Calculated properties

Formula  Symmetry  Functional  Heat of formation [eV per atom]
FePt8  No. 139  r2SCAN  -0.17